vapor-phase ligand metathesis of MoOCl₃ with Zn(C₂H₅)₂ giving MoO(C₂H₅)Cl₂ and Zn(C₂H₅)Cl / PBE0-D3(BJ)//ωB97X-D3(BJ) (remark: not checked against measurements) / ΔHr(T = 298 K) -85.5 kJ/mol
homogeneous gas-phase silylation step NbBr₅ + SiHCl₃ → Nb(SiCl₃)Br₄ + HBr / PBE0-D3(BJ)//ωB97X-D3(BJ) (remark: not checked against measurements; an atom bridges the metal and another atom in the product) / ΔHr(T = 298 K) 87.3 kJ/mol
homogeneous gas reaction in which IrCl(CO)₃ oxidatively adds CH₃CH₂I to afford Ir(C₂H₅)ClI(CO)₃ / ωB97M-V//ωB97X-D3(BJ) (remark: this method missed its lab check on transition metals' reaction enthalpies) / ΔHr(T = 298 K) -52.7 kJ/mol / reaction Gibbs energy ΔrG at 100 °C and 1 bar 15.4 kJ/mol / reaction Gibbs energy ΔrG at 200 °C and 1 bar 34.1 kJ/mol / reaction Gibbs energy ΔrG at 300 °C and 1 bar 52.6 kJ/mol / reaction Gibbs energy ΔrG at 400 °C and 1 bar 70.9 kJ/mol
the gas-phase ligand exchange AlH(CH3)Cl + AlH3 → AlH2Cl + AlH2(CH3) / PBE0-D3(BJ)//ωB97X-D3(BJ) (remark: not checked against measurements) / ΔHr(T = 298 K) 5.3 kJ/mol